{"formula": "gallium zinc oxide (amorphous, 1 Ga per 5 Zn)", "case": "Zn atom (bonded to 4 O; 2.96 Å from the defect) at interstitial H (charge +1; as a hydroxyl; nearest metals Zn at 2.3 Å, Zn at 2.5 Å, Zn at 2.5 Å, Zn at 2.6 Å and Zn at 2.7 Å)", "xc": "LAK on r²SCAN geometries", "remark": "such values missed their lab check; a learned potential made the glass", "electric quadrupole interaction constant C_Q(⁶⁷Zn) [MHz]": 12.6}
{"formula": "gallium zinc oxide (amorphous, 1 Ga per 2 Zn)", "case": "Zn atom (bonded to 4 O; 3.88 Å from the defect) at interstitial H (charge -1; as H on metal; nearest metals Zn at 1.6 Å, Zn at 1.7 Å, Ga at 2.5 Å, Zn at 2.9 Å and Zn at 2.9 Å)", "xc": "LAK on r²SCAN geometries", "remark": "such values missed their lab check; a learned potential made the glass; usually not the lowest form at this charge; includes a lasting rearrangement of the glass", "electric quadrupole interaction constant C_Q(⁶⁷Zn) [MHz]": -21.2}
{"formula": "gallium zinc oxide (amorphous, 1 Ga per 1 Zn)", "case": "Zn atom (bonded to 4 O; 3.65 Å from the defect) at interstitial H (charge -1; as a hydroxyl; nearest metals Zn at 2.5 Å, Ga at 2.6 Å, Ga at 2.6 Å, Zn at 2.7 Å and Zn at 2.9 Å)", "xc": "LAK on r²SCAN geometries", "remark": "such values missed their lab check; a learned potential made the glass; metals trap two of the electrons; the sign means little, as η is near 1", "electric quadrupole interaction constant C_Q(⁶⁷Zn) [MHz]": -27.4}
{"formula": "indium zinc oxide (amorphous, 1 In per 2 Zn)", "case": "Zn atom (bonded to 4 O; 3.02 Å from the defect) at interstitial H (charge -1; as H on metal; nearest metals Zn at 1.7 Å, Zn at 1.8 Å, In at 2.9 Å, Zn at 3.0 Å and Zn at 3.2 Å)", "xc": "r2SCAN meta-GGA", "remark": "such values missed their lab check; a learned potential made the glass; usually not the lowest form at this charge; the sign means little, as η is near 1", "electric quadrupole interaction constant C_Q(⁶⁷Zn) [MHz]": 19.6, "asymmetry parameter η of the electric field gradient tensor": 0.93}